DD-PBE0 on HSE06 geometries run on bixbyite indium oxide, zinc-fluorine pair (ZnIn–FO), charge +1, spin 1/2, on the In site with 6 O at a mean 2.19 Å, about C1 symmetry, nucleus: In with 6 O at 2.12 to 2.26 Å, 3.86 Å from the atom with the most spin (remark: the isotropic part lacks core polarization) finished: isotropic part of the ¹¹⁵In hyperfine interaction = -62.1 MHz, anisotropic ¹¹⁵In hyperfine interaction constant b (A∥ = a + 2b) = -0.78 MHz